Calculated properties

* triclinic La₂AgAuO₄ [No. 2], -1% uniaxial strain along [010]: DFT (r2SCAN) volume 18.2 Å³/atom
* Ca4SiGe3 [Cm]: r2SCAN+D3(BJ)+SOC (remark: doubtful: it includes the strain energy of another functional's geometry) energy of formation -0.75 eV/atom
* monoclinic FePdSe₄ [No. 12], spins up-up-down: MS1 largest spin moment on one atom 1.164 μB
* orthorhombic Ti₂Rh₂Co₂ZnAl [No. 74]: DFT (PBEsol) longitudinal speed of sound in a polycrystal 6.107 km/s, transverse speed of sound in a polycrystal 3.029 km/s, elastic Debye temperature 432.9 K
* L10 FeNi, at 2 GPa: DFT (PBEsol) lattice constant a 2.457 Å, lattice constant c 3.526 Å, density 8.934 g/cm³, mean distance to the nearest neighbour 2.457 Å, shortest distance from Fe to its first shell of neighbours 2.457 Å, longest distance from Fe to its first shell of neighbours 2.475 Å; vs experiment: FeNi (tetrataenite, P4/mmm) at ambient pressure: a = 2.533, c = 3.582 Å (X-ray diffraction), density = 8.28 g/cm³
* rhombohedral Mg₂ZrPbO₆ [No. 146], +2% biaxial strain in the (0001) plane: DFT (PBEsol) (remark: doubtful) hole mass (harmonic mean over directions) 2.572 m_e
* octafluoronaphthalene (C₁₀F₈), at 0.5 GPa: revPBE0 theoretical smallest direct gap 4.745 eV
* Ir2Ni2Cu2AlGa5 [I4mm], at 8 GPa: DFT (r2SCAN) lattice constant a 4.180 Å, lattice constant c 17.11 Å, density 11.16 g/cm³, mean distance to the nearest neighbour 2.507 Å, shortest distance from Ni to its first shell of neighbours 2.466 Å, longest distance from Ni to its first shell of neighbours 2.955 Å
* monoclinic GaBi [No. 10]: DFT (PBEsol) lattice constant a 3.294 Å, lattice constant b 4.582 Å, lattice constant c 3.337 Å, density 9.189 g/cm³, mean distance to the nearest neighbour 3.274 Å, β of the conventional cell 90.25 °
* triclinic C₂₄H₁₂Br₆ [No. 2]: DD-RSH-CAM theoretical band gap 2.72 eV
* orthorhombic Ni₄Cu₃Ag₂ [No. 44]: DFT (r2SCAN) net moment 0.18 μB/atom
* V4WC4N [R-3m], on the lattice of Ti4WC4N: AM05 density of states within about 0.2 eV of the Fermi level 0.594 states/eV per atom
* cubic BeIn₅O₈ [No. 216]: DFT (r2SCAN) volume 12.7 Å³/atom
* orthorhombic Ca₂SmIr [No. 63]: SevenNet-0 (machine-learned potential) (remark: without LO-TO splitting) top optical phonon 175 cm-1
* monoclinic BaCa₃Sn₂Sb₄ [No. 5], at 4 GPa: DFT (r2SCAN) volume 28.9 Å³/atom
* monoclinic C₁₆H₆S₆ [No. 15], at 1.5 GPa: DFT-LDA hole mass (harmonic mean over directions) 1.070 m_e
* orthorhombic Y₆Rh₂Al₅InGe₄ [No. 38]: DFT (PBEsol) volume 19.5 Å³/atom
* hexagonal MnCoP [No. 189], on the lattice of MnRhP: DFT (PBEsol) net moment 1.04 μB/atom; vs experiment: unstrained MnCoP (Pnma): saturation moment per atom = 1 μB (approximate)
* In2AlP3 [Imm2], on the lattice of In2AlAs3: DFT (r2SCAN) mean distance to the nearest neighbour 2.512 Å, mean distance from the P site to its 4 nearest neighbours 2.582 Å
* rhombohedral ScPdCu₃Ni [No. 160]: DFT (r2SCAN) density of states within about 0.2 eV of the Fermi level 0.401 states/eV per atom
* La2Al [Pnma]: DFT (PBEsol) energy of formation -0.25 eV/atom
* SnO, 2D sheet: WC electron affinity 2.52 eV
* spinel Ni₃S₄, at 12 GPa: DFT (PBEsol) density of states within about 0.4 eV of the Fermi level 0.577 states/eV per atom
* rhombohedral Hg₂Zn₂SSe₃ [No. 160]: DFT (r2SCAN) energy of formation -0.50 eV/atom